Within DFT-HSE06, rhombohedral RbAc₂PaS₆ (R3, #146) is found to have a calculated direct band gap of 3.37 eV, a calculated Eg^SOC of 3.12 eV and a calculated lowest direct energy gap with spin–orbit effects of 3.12 eV.
Within DFT-HSE06, KCuAsO4 (I-4) is found to have a calculated direct band gap of 3.76 eV.